When C2Ge3Zn [P3m1] is calculated with HSE06 (remark: doubtful: it includes the strain energy of another functional's geometry), the formation energy from the elements is 0.9 eV per atom. When TaNb2MoC4 [P1] (P1 order) is calculated with r2SCAN, the ρ is 9.613 g cm⁻³, the mean nearest-neighbour distance is 2.176 Å, the a is 5.436 Å, the b-axis lattice constant is 6.283 Å and the c is 6.310 Å. We ran GW (G0W0@HSE06) on ordered CsAl0.5Ga0.5C2O6 [P-1] and found that its calculated direct band gap is 7.515 eV. When the La-Co-Ga compound La2CoGa8 [P4/mmm] (under uniaxial strain of -2% in the [100] direction) is calculated with PBEsol, the mean atomic volume is 19 Å^3/atom. When Rb2InBiBr6 [Fm-3m] (on the lattice of Rb2InBiI6) is calculated with PBEsol, the median photon energy of the optical transitions is 3.808 eV. We ran RPA@r2SCAN on chromium tungsten silicide (Cr6WSi) [Pm-3] and found that its formation energy from the elements is 0.0 eV per atom. We ran PET-OMat-S (machine-learned potential) on the Sr-Mg-La compound SrMg2La [Fm-3m] and found that its longitudinal acoustic velocity (polycrystalline average) is 3.659 km s⁻¹, its transverse wave speed c_T in a polycrystalline solid is 2.091 km s⁻¹ and its Debye temperature from elastic constants is 214.2 K. When D03 Fe3Si is calculated with HSEsol (remark: doubtful: the run may have ended in a false, metastable or unconverged electronic or spin state), the single-crystal elastic constant C11 is -95.85 GPa, the single-crystal elastic constant C12 is 382.5 GPa and the single-crystal elastic constant C44 is -215.8 GPa. When it is measured, the C11 is 232 GPa (single crystal, 293 K, ultrasonic), the C12 is 156 GPa (single crystal, 293 K, ultrasonic) and the C44 is 135.55 GPa (DO3).